First-principles data

DFT-r2SCAN gives the calcium nickel tungsten oxide Ca2NiWO6 in #87 (remark: doubtful) an average electron effective mass of 0.77 mₑ.
DFT-PBEsol gives a sheet of BiSbS3 a mean distance to the closest neighbouring atom of 2.698 Å, a thickness t measured between outermost atomic centres of 6.588 Å, a unit-cell edge length a of 3.923 Å, a b-axis lattice constant of 20.43 Å and an average first-shell bond length around the S site of 2.798 Å.
DFT-r2SCAN gives an ultrathin sheet of MoSTe (remark: doubtful) an ionization potential of 4.53 eV.
PET-MAD-S 1.6 (machine-learned potential) predicts that LiPb2O6I in #225 ((111) plane strained biaxially by -1.5%) has a cell volume per atom of 12.6 Å3/atom.
DFT (LDA) predicts that ordered Ti0.5Zr0.5O2 in #166 (at 20 gigapascals) has an average electron effective mass of 1.32 mₑ.
DFT-r2SCAN gives TaP in P-6m2 (on the lattice of MoP) an electronic DOS in a window of about ±0.2 eV centered on the Fermi energy of 0.153 states/eV per atom.
PBEsol+D3 gives ordered GaTe0.5Se0.5 in #187 a softest optical mode frequency at q = 0 (negative if unstable) of 21.86 cm⁻¹.
DFT-PBEsol gives NaLi2Sc3N3Cl3 in Cm (+2.4% biaxial strain in the (010) plane) a strain energy of 6.638 meV/atom and a mean in-plane normal stress in the tension-positive convention of 2.874 GPa.